HfPt2O6 (P-31m); DFT-PBEsol (remark: doubtful); hole mass (harmonic mean over directions) 2.050 m_e
CaO4Cl2 (Ccce), sheet, 1 layer; r²SCAN+D3(BJ) (remark: doubtful); hole mass (harmonic mean over directions) 4.367 m_e
monoclinic PtHf2Se4Te2 (Cm, no. 8); r²SCAN+D3(BJ); hole mass (harmonic mean over directions) 0.242 m_e
Sn3S4Se2 (R3), sheet, 1 layer; MS-PBEl; hole mass (harmonic mean over directions) 0.572 m_e
monoclinic AsS2 (C2, no. 5); r²SCAN+D3(BJ); hole mass (harmonic mean over directions) 0.619 m_e
NbS2H (R3m); rev-vdW-DF2; hole mass (harmonic mean over directions) 1.014 m_e
orthorhombic Ta2MgSe2S2 (Pnnm, no. 58); DFT (LDA) (remark: doubtful: the gap is so narrow that the bands may be inverted); hole mass (harmonic mean over directions) 0.631 m_e
tetragonal In2BeGeN4 (I-42m, no. 121); DFT-PBEsol; hole mass (harmonic mean over directions) 0.254 m_e
tetragonal Cu2BeCl4 (I-42m, no. 121); DFT-PBEsol; hole mass (harmonic mean over directions) 1.890 m_e; shear modulus (Hill average) 12.95 GPa; Young's modulus (Hill average) 34.34 GPa; elastic constant C11 42.20 GPa; elastic constant C12 21.59 GPa; elastic constant C13 31.17 GPa
rhombohedral Hf4Te3SeH4I4 (R3m, no. 160); SCAN+rVV10; hole mass (harmonic mean over directions) 0.626 m_e
KRb2Ag3O6 (P2/m); DFT-r2SCAN; hole mass (harmonic mean over directions) 1.691 m_e; shear modulus (Hill average) 23.37 GPa; Young's modulus (Hill average) 60.92 GPa; energy of mixing from RbAgO2 and KAgO2 in the Pmmm structure 2.500 meV/atom; Poisson's ratio (Hill average) 0.303; longitudinal speed of sound in a polycrystal 3.995 km/s
monoclinic Ga2ZnCu2Se3S2 (Cm, no. 8); DFT (LDA); hole mass (harmonic mean over directions) 0.202 m_e; energy of mixing from Cu2ZnGa2S5 and Cu2ZnGa2Se5 in the Cm structure -1.511 meV/atom
monoclinic Rh2K2SeS3 (Cm, no. 8); DFT-PBEsol; hole mass (harmonic mean over directions) 1.269 m_e; shear modulus (Hill average) 35.23 GPa; Young's modulus (Hill average) 90.08 GPa; highest zone-centre vibration of the computed cell 322.8 cm⁻¹; energy of mixing from KRhSe2 and KRhS2 in the P-3m1 structure 8.096 meV/atom; Poisson's ratio (Hill average) 0.279
HfP2O6F2 (P-3m1); MS2 (remark: doubtful); hole mass (harmonic mean over directions) 2.219 m_e
Li2H8AsPC2O6 (P21); r²SCAN+D3(BJ) (remark: doubtful); hole mass (harmonic mean over directions) 5.207 m_e
orthorhombic TlK2Cl3 (Immm, no. 71); r²SCAN+D3(BJ)-ATM (remark: doubtful); hole mass (harmonic mean over directions) 0.978 m_e
monoclinic ordered WS1.5Te0.5 (P2/m, no. 10), 2D slab, 1 layer; r²SCAN+D3(BJ)-ATM+SOC; hole mass (harmonic mean over directions) 0.387 m_e
monoclinic SnPbSr2O6 (P21/c, no. 14); r²SCAN+rVV10; hole mass (harmonic mean over directions) 2.166 m_e
orthorhombic AgCuCs2O2 (Fmmm, no. 69); DFT-r2SCAN (remark: doubtful); hole mass (harmonic mean over directions) 3.328 m_e
monoclinic Ga2Ag2SeTe3 (C2, no. 5); DFT-r2SCAN; hole mass (harmonic mean over directions) 0.178 m_e; shear modulus (Hill average) 17.88 GPa; Young's modulus (Hill average) 47.82 GPa; Poisson's ratio (Hill average) 0.337; longitudinal speed of sound in a polycrystal 3.537 km/s; transverse speed of sound in a polycrystal 1.753 km/s
Mo2S2SeTe (C2/m), sheet, 2 layers; rVV10; hole mass (harmonic mean over directions) 2.360 m_e
orthorhombic AgCuSc2Sr2Te6 (Amm2, no. 38); DFT-r2SCAN; hole mass (harmonic mean over directions) 0.313 m_e; energy of mixing from SrScCuTe3 and SrScAgTe3 in the Cmcm structure 0.303 meV/atom
monoclinic Al3B5N5P3 (Cm, no. 8), 2D slab, 2 layers; HSEsol; hole mass (harmonic mean over directions) 0.307 m_e
monoclinic RbKCs2TeSe5 (Cm, no. 8); DFT-r2SCAN; hole mass (harmonic mean over directions) 2.005 m_e; energy of mixing from Cs2KRbTe6 and Cs2KRbSe6 in the Cm structure -26.29 meV/atom